DFT results

optB88-vdW//rev-vdW-DF2 run on reaction MoCp(CO)2(NO)* → Mo(cyclo[CCHCHCHCH])(CO)2(NO)* + H* on Mo(110) precovered with 11.4 O per nm², 1.75 nm² cell (remark: the same calculation in rev-vdW-DF2 missed its lab check on clean surfaces' barriers; the layer rearranges into a higher form than its reference, and a lower one may exist; the layer has a lower arrangement that the search missed) finished: activation barrier from the adsorbed reactant = 1.40 eV
rev-vdW-DF2 run on N2H4* → NH2NH* + H* on Ir(111) with 2.5 Me-amd per nm², 1.61 nm² cell, Me-amd: N,N'-dimethylacetamidinate (remark: this method missed its lab check on clean surfaces' barriers) finished: activation barrier from the adsorbed reactant = 0.71 eV, reverse activation barrier from the separately adsorbed products = 0.91 eV
RPBE//rev-vdW-DF2 run on reaction Ni(dmap)2* → Ni(CH3N(CH3)CH2C(CH3)O)(dmap)* + H* on Ni/Si-terminated NiSi(111) precovered with 3.9 CH3 per nm², 1.54 nm² cell, dmap: 1-dimethylamino-2-propoxide (remark: a bond is so stretched that an adsorbate may be little more than its pieces; the barrier may be far too high, as the path may not begin at the reactant's lowest pose; the layer rearranges into a higher form than its reference, and a lower one may exist) finished: activation barrier from the adsorbed reactant = 3.16 eV
optB88-vdW//rev-vdW-DF2 run on reaction HfH(cyclo[CCHCHCHCH])(Cp)* → HfH(cyclo[CCHCHCHCH])* + (Cp)* on Hf/N-terminated HfN(100) (remark: the same calculation in rev-vdW-DF2 missed its lab check) finished: activation barrier from the adsorbed reactant = 0.84 eV